Q: What does MACE-MPA-0 (machine-learned potential) give for Ni₉Fe₂Mn (P4/mmm, no. 123) (ε_biax = -0.5% in the (001) plane)?
A: The cell volume per atom is 11.2 A^3/atom.

Q: What does PBE give for V₂NbTaO₁₀ (Amm2, no. 38) (ε_biax = +1% in the (001) plane) (remark: doubtful)?
A: The average electron effective mass is 1.17 m₀.

Task: estimate the PBEsol result for CaSrO₂ (R3̄m, no. 166) (at a pressure of 2 GPa).
Answer: calculated band gap 3.29 eV

Q: What does PBE give for AlInPAs (Pmm2, no. 25) (at a pressure of 0.5 GPa) (remark: doubtful)?
A: The mean high-frequency relative permittivity is 10.66.

Task: estimate the PBEsol result for Pb₃Y₅ (P6₃/mcm, no. 193) (ε_biax = +3% in the (101̄0) plane).
Answer: cell volume per atom 29.6 A^3/atom

Q: What does HSE06 give for Ba₈P₄OH₂ (I4/mmm, no. 139)?
A: The calculated lowest direct band-gap energy E_dir is 1.238 eV.

Q: What does PBEsol give for MnSiO₃ (R3̄, no. 148)?
A: The calculated lowest direct band-gap energy E_dir is 2.188 eV.

Q: What does r2SCAN give for MoTi₂ZrN₄ (R3m, no. 160) ([0001]–[11̄00] shear strain: +3.38%)?
A: The calculated band gap is 0.00 eV.